Computed values

1. α-molybdenum ditelluride, light: 520, lifetime: 1, gap: G0W0, bands: semilocal: a photovoltaic cell's simulation (drift-diffusion, with G0W0's gap and AMSET on r2SCAN's bands) PCE under a 520 nm laser 19.1 %, open-circuit voltage under 520 nm laser illumination 0.60 V, zero-bias spectral responsivity (SR) at a laser wavelength of 520 nm 419 mA/W, FF (laser, λ = 520 nm) 76 %
2. monoclinic YAlSe$_{3}$ [Pm]: a photovoltaic cell's simulation (drift-diffusion, with HSE06's gap and AMSET on r2SCAN's bands) PCE under a 520 nm laser 0.00 %
3. orthorhombic MgSiAsP [I2$_{1}$2$_{1}$2$_{1}$]: a photovoltaic cell's simulation (drift-diffusion, with HSE06's gap and AMSET on r2SCAN's bands) PCE under a 520 nm laser 10.3 %, FF (laser, λ = 520 nm) 69 %, zero-bias spectral responsivity (SR) at a laser wavelength of 520 nm 119 mA/W, open-circuit voltage under 520 nm laser illumination 1.24 V
4. orthorhombic KCu$_{2}$NbS$_{4}$ [Ama2]: a photovoltaic cell's simulation (drift-diffusion, with HSE06's gap and AMSET on r2SCAN's bands) PCE under a 520 nm laser 0.00 %
5. tetragonal Zn$_{2}$SiTe$_{4}$ [I$\bar{4}$2m]: a photovoltaic cell's simulation (drift-diffusion, with HSE06's gap and AMSET on r2SCAN's bands) PCE under a 520 nm laser 8.9 %, FF (laser, λ = 520 nm) 66 %, zero-bias spectral responsivity (SR) at a laser wavelength of 520 nm 122 mA/W, open-circuit voltage under 520 nm laser illumination 1.10 V
6. tetragonal MgHgSn$_{2}$P$_{4}$ [I$\bar{4}$]: a photovoltaic cell's simulation (drift-diffusion, with HSE06's gap and AMSET on r2SCAN's bands) PCE under a 520 nm laser 33.6 %, FF (laser, λ = 520 nm) 83 %, zero-bias spectral responsivity (SR) at a laser wavelength of 520 nm 415 mA/W, open-circuit voltage under 520 nm laser illumination 0.98 V